First-principles data

LAK on r2SCAN geometries predicts that an In atom (neighbours O at 2.06, 2.09, 2.11, 2.17 and 2.18 Å; nearest metal Ga at 2.91 Å; 2.55 Å from the defect) at interstitial H (charge +1; as a hydroxyl; nearest metals In at 2.6 Å, In at 2.6 Å, In at 2.8 Å, Ga at 3.3 Å and In at 3.3 Å) in InGaZnO$_{4}$ in the amorphous state (remark: such values missed their lab check, which had only other elements; a learned potential made the glass) has a quadrupole coupling C_Q of ¹¹⁵In of 283 MHz and a field-gradient asymmetry η of 0.53.